Computed values

WC run on AgZn2GaSe4 (I-42m, #121), +2.4% uniaxial deformation along [110] finished: theoretical band gap = 0.53 eV